Rb4SnO4 in P-421c | DFT (r2SCAN) | density 4.38 g/cm³ | cohesive energy 3.54 eV/atom
VWC in P21212 | DFT (r2SCAN) | density 11.75 g/cm³ | energy above competing phases 78 meV/atom | cohesive energy 7.10 eV/atom | states at Fermi level 0.54 per eV per atom
WMoS4 in R-3m | r2SCAN+rVV10 | density 6.20 g/cm³ | energy above competing phases 4 meV/atom | cohesive energy 5.40 eV/atom
vaterite-type erbium borate in C2/c | DFT (r2SCAN) | density 7.10 g/cm³ | energy above competing phases -62 meV/atom
LiSc5Zr3N9 in Fmm2 | DFT (r2SCAN) | density 5.07 g/cm³ | energy above competing phases 15 meV/atom | cohesive energy 6.55 eV/atom | states at Fermi level 0.09 per eV per atom
ZnGa6SiAs8 in F-43m | DFT (r2SCAN) | density 5.12 g/cm³ | energy above competing phases 28 meV/atom | cohesive energy 3.27 eV/atom
Nd2Zn6SnGe2 in Amm2 | DFT (r2SCAN) | density 7.33 g/cm³ | energy above competing phases 33 meV/atom | states at Fermi level 0.15 per eV per atom
Cu6TiWTe8 in F-43m | DFT (r2SCAN) | density 6.50 g/cm³ | energy above competing phases -39 meV/atom | cohesive energy 3.67 eV/atom
Mo2TcC in R-3m | DFT (r2SCAN) | density 9.64 g/cm³ | energy above competing phases 155 meV/atom | cohesive energy 6.23 eV/atom | states at Fermi level 0.69 per eV per atom
Rb2HfTaON3 in Pbca | DFT (r2SCAN) | density 6.13 g/cm³ | energy above competing phases 47 meV/atom | cohesive energy 5.70 eV/atom
K2BaPdV2O8 in P-1 | r2SCAN+rVV10 | density 4.23 g/cm³ | energy above competing phases 19 meV/atom | cohesive energy 5.37 eV/atom
Ti3Ni2Al in Fd-3m | DFT (PBEsol) | density 5.69 g/cm³ | states at Fermi level 1.79 per eV per atom
K13Sr6O6 in P4/mmm | DFT (r2SCAN) | density 1.56 g/cm³ | energy above competing phases 77 meV/atom | cohesive energy 2.91 eV/atom | states at Fermi level 0.39 per eV per atom
LaCuAs2 in P4/nmm | DFT (r2SCAN) | density 7.00 g/cm³ | energy above competing phases 6 meV/atom | cohesive energy 4.38 eV/atom | states at Fermi level 0.23 per eV per atom
Rb4Hf2(O2)F10 in Pnnm | r2SCAN+rVV10 | density 5.43 g/cm³ | energy above competing phases 28 meV/atom | cohesive energy 5.17 eV/atom
AIS in R-3m | DFT (r2SCAN) | density 5.97 g/cm³ | energy above competing phases 44 meV/atom | cohesive energy 3.33 eV/atom; vs experiment: AgInS2 (chalcopyrite, I-42d): density = 4.97 g/cm³